Calculated properties

[DFT-PBEsol] Al1 Ir1 (Pm-3m, no. 221), titanium atoms randomly occupying aluminum lattice sites, concentration 24% on the aluminum sublattice, 11.8 per 100 sites overall (remark: a cell changed shape, which a film might not allow): shortest distance from Ti to the nearest Ti = 2.92 Å, shortest distance from Ti to the nearest Al = 2.85 Å, shortest distance from Ti to the nearest Ir = 2.58 Å, shortest distance from Al to the nearest Al = 2.85 Å, shortest distance from Al to the nearest Ir = 2.57 Å, shortest distance from Ir to the nearest Ir = 2.87 Å